Simulation summary

r2SCAN+U+rVV10 run on MnV3(OH)12 (P1) finished: ρ_calc = 3.26 g/cm3, energy relative to competing phases = 35 meV atom⁻¹
r2SCAN+rVV10 run on α-Li3BO3 finished: ρ_calc = 2.22 g/cm3, cohesion energy = 5.26 eV/atom
r2SCAN run on Rb2BaOsO6 (R-3, #148) finished: ρ_calc = 5.60 g/cm3, energy relative to competing phases = 4 meV atom⁻¹, cohesion energy = 4.66 eV/atom
r2SCAN run on TiCoB3 (Cmcm, #63) finished: ρ_calc = 5.66 g/cm3, energy relative to competing phases = 34 meV atom⁻¹, cohesion energy = 6.35 eV/atom, DOS at E_F = 0.18 per eV per atom
r2SCAN run on SrFeReN4 (P-42c, #112) finished: ρ_calc = 6.07 g/cm3, energy relative to competing phases = 173 meV atom⁻¹, cohesion energy = 5.10 eV/atom
r2SCAN+rVV10 run on Ba2SrSnN (Imma, #74) finished: ρ_calc = 5.20 g/cm3, cohesion energy = 3.68 eV/atom, DOS at E_F = 0.719 per eV per atom
r2SCAN+U+rVV10 run on PbMn2O4 (C2221, #20) finished: ρ_calc = 7.40 g/cm3
r2SCAN run on LuAl3C3 (P63/mmc, #194) finished: ρ_calc = 5.72 g/cm3, energy relative to competing phases = -86 meV atom⁻¹, cohesion energy = 5.89 eV/atom
r2SCAN run on α-Li3AlH6 finished: ρ_calc = 1.03 g/cm3, energy relative to competing phases = -31 meV atom⁻¹, cohesion energy = 2.57 eV/atom [expt.: density 1.02 g/cm³]
r2SCAN run on Ge2SiO6 (P42/mnm) finished: ρ_calc = 5.66 g/cm3, energy relative to competing phases = 62 meV atom⁻¹, cohesion energy = 5.43 eV/atom
r2SCAN run on Mn3N2 (R-3c) finished: ρ_calc = 5.96 g/cm3, energy relative to competing phases = 115 meV atom⁻¹, cohesion energy = 4.32 eV/atom, DOS at E_F = 0.27 per eV per atom
PBE run on AlHfTaO6 (Fdd2, #43) finished: ρ_calc = 7.07 g/cm3, cohesion energy = 7.14 eV/atom
r2SCAN+rVV10 run on KTe4 (R-3, #148) finished: ρ_calc = 4.62 g/cm3, energy relative to competing phases = 117 meV atom⁻¹, cohesion energy = 2.50 eV/atom
r2SCAN run on ScMnSi (P-62m), no spin finished: ρ_calc = 4.84 g/cm3, cohesion energy = 4.35 eV/atom, DOS at E_F = 1.20 per eV per atom [expt.: ScMnSi (Fe2P type, P-62m): density 4.44 g/cm³ (X-ray density, X-ray diffraction)]
r2SCAN+rVV10 run on RbMnBi (P4/nmm, #129) finished: ρ_calc = 5.88 g/cm3, energy relative to competing phases = -56 meV atom⁻¹, cohesion energy = 2.66 eV/atom
r2SCAN+rVV10 run on CrVI4 (Imma, #74) finished: ρ_calc = 5.22 g/cm3, energy relative to competing phases = 13 meV atom⁻¹, cohesion energy = 3.13 eV/atom
r2SCAN run on YMgCo4 (F-43m, #216) finished: ρ_calc = 6.70 g/cm3, cohesion energy = 4.19 eV/atom, DOS at E_F = 1.08 per eV per atom
r2SCAN+rVV10 run on SrSnI4 (C2/m, #12) finished: ρ_calc = 4.60 g/cm3, energy relative to competing phases = 10 meV atom⁻¹, cohesion energy = 3.09 eV/atom
r2SCAN run on CsCr5Te8 (C2/m, #12) finished: ρ_calc = 5.94 g/cm3, cohesion energy = 3.18 eV/atom, DOS at E_F = 0.19 per eV per atom
LDA run on Mn3SiC (I4/mcm, #140) finished: ρ_calc = 6.93 g/cm3, DOS at E_F = 0.62 per eV per atom
r2SCAN run on La12Ni2Sn3 (I4/mmm, #139) finished: ρ_calc = 6.63 g/cm3, energy relative to competing phases = 64 meV atom⁻¹, cohesion energy = 4.31 eV/atom, DOS at E_F = 0.95 per eV per atom
r2SCAN run on Au4Zn (Imma, #74) finished: ρ_calc = 13.04 g/cm3, cohesion energy = 2.90 eV/atom, DOS at E_F = 0.261 per eV per atom
r2SCAN run on LaVO4 (I41/a, #88), no spin finished: ρ_calc = 5.22 g/cm3, cohesion energy = 6.60 eV/atom
r2SCAN run on NaCoFeO3 (Cc, #9) finished: ρ_calc = 4.04 g/cm3, energy relative to competing phases = 50 meV atom⁻¹, cohesion energy = 4.71 eV/atom